Simulation summary

With DFT (r2SCAN), we obtain for an O vacancy near the interface of amorphous Al2O3 on amorphous SiO2 (6.1 Å into the amorphous SiO2 from interface 1, total charge 0, reaction: among the atoms of Si-Si + HF, a step that breaks F-H and forms Si-H and Si-F) (remark: one path at one site in one model; may include a change elsewhere in the stack; not checked against measurements) a relative energy of the final state (zero: separated neutral site and HF gas molecule) of -4.43 eV.